Simulation summary

Crystal  Space group  System  Theory  E_vac − E_F [eV]
D03 Fe₃Ga  Fm-3m  (211) face  r²SCAN  4.25
CuGeAs2  I-42d  (110) surface  r²SCAN  5.06
L21 Co₂FeGa  -  (331) face  r²SCAN  4.39
HfMoN  P4/nmm  (001) face  r²SCAN  2.95